Computed values

Q: What does r2SCAN+D3(BJ) give for an atomically thin sheet of MoSeTe in P21/m, no. 11 (N = 2 layers)?
A: The calculated bandgap is 0.00 eV.

Task: estimate the rev-vdW-DF2 result for an atomically thin sheet of GeSb2Se2Te2 in R3m, no. 160 (N = 2 layers) (remark: doubtful).
Answer: work function Φ 4.90 eV

Task: estimate the LDA result for MnSb2Si(11-20) in P3m1, no. 156 (4.0 Å slab).
Answer: mean distance to the closest neighbouring atom 2.634 angstrom, film thickness (nucleus to nucleus) 1.594 angstrom and minimum nearest-neighbour distance 2.609 angstrom

Task: estimate the BLYP result for an atomically thin sheet of SeTeZr in P3m1, no. 156 (N = 2 layers).
Answer: mean density of states in a window of roughly ±0.2 eV centred on EF 0.244 states/eV per atom